Calculated properties

Compound, Symmetry, Case, Theory, Result
niobium dioxide fluoride, Cc, -, r2SCAN, formation energy -2.96 eV per atom
LaBiO2, Cccm, -, r2SCAN+rVV10, formation energy -2.57 eV per atom
Pr5GdO8, P3m1, (01-16)-oriented surface, r2SCAN, surface energy 0.92 J/m²
Co2TeO6, P-31m, -, r2SCAN+rVV10, theoretical band gap 1.81 eV